DFT results

InGaZnO4 in the amorphous phase, Zn atom (bonded to 4 O; to 5 O without the defect; 2.13 Å from the defect) at an O vacancy holding one H (charge -1; as H on metal; the missing O was bonded to 1 Ga and 2 Zn; nearest metals Ga at 1.7 Å, Zn at 1.9 Å, Zn at 2.1 Å, Ga at 3.2 Å and Ga at 3.6 Å) | DFT (r2SCAN) (remark: such values missed their lab check; a learned potential made the glass; it may ionize in a larger cell; metals trap two of the electrons, and in HSE06 such forms are almost never as stable as charge +1) | ⁶⁷Zn quadrupole coupling C_Q (eQV_zz/h): 14.4 MHz | asymmetry parameter η of the electric field gradient tensor: 0.47
amorphous oxide of Ga and Zn in the atomic ratio 1:5, Zn atom (bonded to 4 O; 3.88 Å from the defect) (the lower in coupling of 2 such) at an O vacancy holding one H (charge -1; as H on metal; the missing O was bonded to 4 Zn; nearest metals Zn at 1.8 Å, Zn at 1.8 Å, Zn at 2.2 Å, Zn at 2.7 Å and Zn at 3.3 Å) | HSE06 on r2SCAN geometries (remark: such values missed their lab check; a learned potential made the glass; metals trap two of the electrons, and in HSE06 such forms are almost never as stable as charge +1) | ⁶⁷Zn quadrupole coupling C_Q (eQV_zz/h): -14.6 MHz
amorphous In-Ga-Zn oxide (In:Ga:Zn = 3:1:1), Zn atom (bonded to 4 O; 2.60 Å from the defect) at interstitial H (charge +1; as a hydroxyl; nearest metals In at 2.5 Å, Zn at 2.6 Å, In at 2.8 Å, In at 2.8 Å and Zn at 2.8 Å) | HSE06 on r2SCAN geometries (remark: such values missed their lab check; a learned potential made the glass; includes a lasting rearrangement of the glass) | ⁶⁷Zn quadrupole coupling C_Q (eQV_zz/h): 23.4 MHz
amorphous multicomponent oxide with In, Ga and Zn cations in a mole ratio of 5:1:3, Zn atom (bonded to 5 O; 3.95 Å from the defect) at an O vacancy holding one H (charge -1; as H on metal; the missing O was bonded to 1 Ga and 2 Zn; nearest metals Zn at 2.0 Å, Zn at 2.0 Å, Ga at 2.1 Å, In at 2.6 Å and Ga at 3.3 Å) | LAK on r2SCAN geometries (remark: such values missed their lab check; a learned potential made the glass; metals trap two of the electrons, and in HSE06 such forms are almost never as stable as charge +1) | ⁶⁷Zn quadrupole coupling C_Q (eQV_zz/h): 14.6 MHz
amorphous In-Ga-Zn oxide (In:Ga:Zn = 3:1:2), Zn atom (bonded to 4 O at 1.92 to 2.02 Å), defect-free, quenched sample 2 | DFT (r2SCAN) (remark: such values missed their lab check; a learned potential made the glass) | ⁶⁷Zn quadrupole coupling C_Q (eQV_zz/h): 11.1 MHz | asymmetry parameter η of the electric field gradient tensor: 0.29
amorphous oxide of In and Zn in the atomic ratio 1:5, Zn atom (bonded to 3 O; to 4 O without the defect; 2.75 Å from the defect) at an O vacancy holding one H (charge -1; as H on metal; the missing O was bonded to 4 Zn; nearest metals Zn at 1.8 Å, Zn at 1.9 Å, Zn at 2.1 Å, Zn at 2.7 Å and Zn at 3.1 Å) | DFT (r2SCAN) (remark: such values missed their lab check; a learned potential made the glass; it may ionize in a larger cell; metals trap two of the electrons, and in HSE06 such forms are almost never as stable as charge +1) | ⁶⁷Zn quadrupole coupling C_Q (eQV_zz/h): 53.3 MHz | asymmetry parameter η of the electric field gradient tensor: 0.28
amorphous multicomponent oxide with In, Ga and Zn cations in a mole ratio of 1:3:2, Zn atom (bonded to 4 O; 2.70 Å from the defect) at an O vacancy (charge 0; the missing O was bonded to 2 In and 1 Ga; nearest metals Ga at 1.6 Å, In at 1.7 Å, In at 2.2 Å, Zn at 2.7 Å and Ga at 2.7 Å) | HSE06 on r2SCAN geometries (remark: such values missed their lab check; a learned potential made the glass; the sign means little, as η is near 1) | ⁶⁷Zn quadrupole coupling C_Q (eQV_zz/h): 22.0 MHz
amorphous oxide of In and Zn in the atomic ratio 1:3, Zn atom (bonded to 4 O at 1.90 to 2.18 Å), sample 3, generated by quenching, no defect introduced | HSE06 on r2SCAN geometries (remark: such values missed their lab check; a learned potential made the glass) | ⁶⁷Zn quadrupole coupling C_Q (eQV_zz/h): 28.3 MHz
amorphous multicomponent oxide with In, Ga and Zn cations in a mole ratio of 1:1:4, Zn atom (with a share of the trapped electrons; neighbours O at 1.99, 1.99 and 2.01 Å; nearest metal Zn at 2.64 Å; 1.71 Å from the defect) at an O vacancy (charge 0; the missing O was bonded to 4 Zn; nearest metals Zn at 1.7 Å, Zn at 1.8 Å, Zn at 2.0 Å, Zn at 2.1 Å and Zn at 2.8 Å) | LAK on r2SCAN geometries (remark: such values missed their lab check; a learned potential made the glass) | ⁶⁷Zn quadrupole coupling C_Q (eQV_zz/h): -5.3 MHz | asymmetry parameter η of the electric field gradient tensor: 0.85
amorphous In-Ga-Zn oxide (In:Ga:Zn = 4:2:3), Zn atom (neighbours O at 1.85, 1.87 and 1.91 Å; nearest metal In at 3.01 Å; 2.28 Å from the defect) at an O vacancy (charge +2; the missing O was bonded to 1 In, 1 Ga and 2 Zn; nearest metals Zn at 2.3 Å, Zn at 2.3 Å, Ga at 2.9 Å, Ga at 3.2 Å and In at 3.7 Å) | LAK on r2SCAN geometries (remark: such values missed their lab check; a learned potential made the glass; includes a lasting rearrangement of the glass) | ⁶⁷Zn quadrupole coupling C_Q (eQV_zz/h): 60.5 MHz | asymmetry parameter η of the electric field gradient tensor: 0.20
amorphous oxide of In and Zn in the atomic ratio 2:1, Zn atom (bonded to 4 O at 1.91 to 2.12 Å), sample 1, generated by quenching, no defect introduced | DFT (r2SCAN) (remark: such values missed their lab check; a learned potential made the glass) | ⁶⁷Zn quadrupole coupling C_Q (eQV_zz/h): 21.1 MHz | asymmetry parameter η of the electric field gradient tensor: 0.66
amorphous multicomponent oxide with In, Ga and Zn cations in a mole ratio of 1:1:2, Zn atom (bonded to 5 O; to 4 O without the defect; 2.49 Å from the defect) at interstitial H (charge +1; as a hydroxyl; nearest metals Ga at 2.4 Å, Zn at 2.5 Å, Zn at 2.6 Å, Zn at 2.8 Å and Ga at 2.9 Å) | HSE06 on r2SCAN geometries (remark: such values missed their lab check; a learned potential made the glass) | ⁶⁷Zn quadrupole coupling C_Q (eQV_zz/h): -26.2 MHz
amorphous multicomponent oxide with In, Ga and Zn cations in a mole ratio of 1:3:6, Zn atom (bonded to 4 O; to 5 O without the defect; 2.50 Å from the defect) at an O vacancy (charge +2; the missing O was bonded to 1 Ga and 3 Zn; nearest metals Zn at 2.0 Å, Zn at 2.5 Å, Zn at 2.7 Å, Ga at 2.8 Å and Ga at 3.1 Å) | HSE06 on r2SCAN geometries (remark: such values missed their lab check; a learned potential made the glass; includes a lasting rearrangement of the glass) | ⁶⁷Zn quadrupole coupling C_Q (eQV_zz/h): 36.6 MHz
amorphous multicomponent oxide with In, Ga and Zn cations in a mole ratio of 2:1:2, Zn atom (bonded to 3 O; to 4 O without the defect; 3.72 Å from the defect) at interstitial H (charge -1; as a hydroxyl; nearest metals Zn at 2.3 Å, Zn at 2.4 Å, In at 2.5 Å, In at 2.7 Å and In at 3.3 Å) | DFT (r2SCAN) (remark: such values missed their lab check; a learned potential made the glass; metals trap two of the electrons, and in HSE06 such forms are almost never as stable as charge +1; includes a lasting rearrangement of the glass) | ⁶⁷Zn quadrupole coupling C_Q (eQV_zz/h): 52.6 MHz | asymmetry parameter η of the electric field gradient tensor: 0.62
amorphous Ga-Zn oxide (Ga:Zn = 1:2), Zn atom (bonded to 4 O at 1.92 to 2.05 Å) (the higher in coupling of 2 such), defect-free, quenched sample 2 | DFT (r2SCAN) (remark: such values missed their lab check; a learned potential made the glass) | ⁶⁷Zn quadrupole coupling C_Q (eQV_zz/h): 8.9 MHz | asymmetry parameter η of the electric field gradient tensor: 0.89
amorphous oxide of Ga and Zn in the atomic ratio 1:1, Zn atom (neighbours O at 1.98, 2.04 and 2.09 Å; H at 1.68 Å; nearest metal Zn at 2.98 Å; 1.6 Å from the defect) at an O vacancy holding one H (charge +1; as H on metal; the missing O was bonded to 2 Ga and 2 Zn; nearest metals Zn at 1.6 Å, Zn at 1.9 Å, Ga at 3.1 Å, Zn at 3.1 Å and Ga at 3.2 Å) | LAK on r2SCAN geometries (remark: such values missed their lab check; a learned potential made the glass; includes a lasting rearrangement of the glass) | ⁶⁷Zn quadrupole coupling C_Q (eQV_zz/h): 8.2 MHz | asymmetry parameter η of the electric field gradient tensor: 0.24
amorphous In-Ga-Zn oxide (In:Ga:Zn = 2:1:3), Zn atom (bonded to 5 O; 3.05 Å from the defect) at interstitial H (charge -1; as H on metal; nearest metals Zn at 1.6 Å, Zn at 1.9 Å, Zn at 2.8 Å, Zn at 3.0 Å and In at 3.1 Å) | HSE06 on r2SCAN geometries (remark: such values missed their lab check; a learned potential made the glass; the structure isn't a minimum in HSE06; usually not the lowest form at this charge; the sign means little, as η is near 1) | ⁶⁷Zn quadrupole coupling C_Q (eQV_zz/h): 33.7 MHz
amorphous multicomponent oxide with In, Ga and Zn cations in a mole ratio of 1:2:1, Zn atom (bonded to 5 O; 3.00 Å from the defect) at interstitial H (charge -1; as H on metal; nearest metals Zn at 1.7 Å, In at 2.0 Å, In at 2.6 Å, Zn at 3.0 Å and Ga at 3.1 Å) | HSE06 on r2SCAN geometries (remark: such values missed their lab check; a learned potential made the glass; usually not the lowest form at this charge) | ⁶⁷Zn quadrupole coupling C_Q (eQV_zz/h): -18.4 MHz